First-principles data

1. amorphous SiO2 with 4.1 OH per nm², band of the O-H stretch of hydrogen-bonded OH bonded to Si (the 2nd highest in wavenumber of 3 such; one mode per cell) at the reacting site before the step O-H* + O-SiMe2(NMe2)* → (O)2SiMe2* + HNMe2 (earlier: SiMe2(NMe2)2 binds at O-H and loses NMe2 as HNMe2), 1.5 nm² cell: r2SCAN+rVV10 (remark: not checked against measurements; one small patch, and a learned potential made the glass) infrared intensity per cell for polarization perpendicular to the surface 0.3 km/mol
2. otherwise hydrogen-terminated Si(110) surface, band of the Si-Si stretch of SiH3 bonded to Si (mixed with the motion of the slab's own bonds; Si-Si stretch of SiH2 bonded to two Si; one mode per cell) at the reacting site before the step Si2H5* → SiH* + SiH4(g) (at two bonded surface atoms (Si-Si2H5 and Si-H)), simulation cell of 1.3 nm²: PBEsol (remark: not checked against measurements; less sure, as it couples to atoms that were held; rough, from few k-points) sum of the two in-plane components of the infrared intensity per cell 7.0 km/mol
3. AlN(10-10) fully covered with Al–NH2 and N–H groups (one adsorbate per top-layer Al or N), band of the bend of NH bonded to three Al (the higher in wavenumber of 2 such; one mode per cell) at the reacting site before the step N-H* + MoO2Cl2 → N-MoO2Cl* + HCl, simulation cell of 0.9 nm²: r2SCAN+rVV10 (remark: not checked against measurements) infrared intensity per cell for polarization perpendicular to the surface 0.0 km/mol
4. hydrogen-terminated Si0.5Ge0.5(100) (2×1 reconstruction, one hydrogen atom at each end of every dimer), band of the bend of SiH bonded to three Ge (2 modes per cell) at the reacting site before the step Si-H* + HfCl4 → Si-HfCl3* + HCl, simulation cell of 1.2 nm²: rev-vdW-DF2 (remark: not checked against measurements; one random arrangement of the alloy) infrared intensity per cell for polarization perpendicular to the surface 0.2 km/mol
5. 2×1-reconstructed (100) face of germanium with one hydrogen atom chemisorbed on every dimer atom, band of the Ge-N stretch of N bonded to two C and Ge (mixed with the skeletal bend at N bonded to two C and Ge; one mode per cell) at the reacting site after the step Ge-H* + SiMe3(NMe2) → Ge-NMe2* + SiHMe3, simulation cell of 1.3 nm²: PBEsol (remark: not checked against measurements; the product may have lower forms; rough, from few k-points) sum of the two in-plane components of the infrared intensity per cell 17 km/mol
6. β-Si3N4(0001) surface terminated with 6.0 NH2 and 6.0 NH per nm², band of the torsion of NH2 bonded to Mo (one mode per cell) at the reacting site after the step N-MoCl4* + NH3 → N-MoCl3(NH2)* + HCl (earlier: MoCl5 binds at N-H and loses Cl as HCl; one surface proton had also moved), simulation cell of 1.5 nm²: rev-vdW-DF2 (remark: not checked against measurements; the product may have lower forms; less sure, as it couples to atoms that were held) infrared intensity per cell for polarization perpendicular to the surface 13 km/mol
7. hydroxylated MgO(111), with 13.1 bridging OH per nm², band of the bend of OH bonded to Hf and three Mg (the higher in wavenumber of 2 such; one mode per cell) at the reacting site after the step O-H* + HfCl4 → O-HfCl3* + HCl, simulation cell of 0.9 nm²: PBEsol (remark: not checked against measurements; the product may have lower forms) infrared intensity per cell for polarization perpendicular to the surface 110 km/mol
8. bare monoclinic HfO2(-111), band of the Hf-Cl stretch of Cl bonded to Hf (one mode per cell) at the reacting site after the step HfCl4 → HfCl3* + Cl*, 1.3 nm² cell: rev-vdW-DF2 (remark: not checked against measurements; the product may have lower forms) infrared intensity per cell for polarization perpendicular to the surface 30 km/mol
9. uncovered (110) face of molybdenum, band of the up-and-down vibration of H bonded to three Mo (mixed with the in-plane vibration of H bonded to three Mo; one mode per cell) at the reacting site before the step F* + H* → HF (earlier: HF dissociates at a bond to H), simulation cell of 1.1 nm²: rev-vdW-DF2 (remark: not checked against measurements) infrared intensity per cell for polarization perpendicular to the surface 0.8 km/mol
10. GaN(0001), with NH2 on three in four of the top Ga atoms and NH3 on the rest, band of the torsion of NH2 bonded to Ga (the highest in wavenumber of 4 such; one mode per cell), 1.0 nm² cell: rev-vdW-DF2 (remark: not checked against measurements; the slab has an unscreened polarization field) infrared intensity per cell for polarization perpendicular to the surface 0.0 km/mol
11. (0001)-oriented α-Al2O3 with a hydroxylated surface (15.3 bridging OH sites/nm²), band of the O-H stretch of hydrogen-bonded OH bonded to two Al and Mo (the higher in wavenumber of 2 such; one mode per cell) at the reacting site after the step O-H* + MoOCl4 → O-MoOCl3* + HCl, simulation cell of 1.4 nm²: PBEsol (remark: not checked against measurements; the product may have lower forms; rough, from few k-points) sum of the two in-plane components of the infrared intensity per cell 830 km/mol
12. hydroxylated β-Ga2O3(010), with 5.8 terminal OH and 5.8 bridging OH per nm², band of the O-H stretch of hydrogen-bonded OH bonded to two Ga (the 3rd highest in wavenumber of 4 such; 2 modes per cell), 1.4 nm² cell: PBEsol (remark: not checked against measurements; rough, from few k-points) sum of the two in-plane components of the infrared intensity per cell 3200 km/mol